First-principles data

AgNi2GaF8 in Cmmm, (100) surface, 10.0 Å film / HSE / VBM depth below vacuum 6.98 eV
(112̄0)-oriented rhombohedral Li-Sr-Bi compound Li₄SrBi₂ surface in R3̄m, 11.9 Å thick / HSE / VBM depth below vacuum 4.20 eV
(100)-oriented monoclinic AgIBr₂ surface in C2/m, 3.7 Å thick / GGA-PBEsol / VBM depth below vacuum 5.32 eV
InBiS2 in C2/m, (010) surface, 5.6 Å film / GGA-PBEsol / VBM depth below vacuum 5.16 eV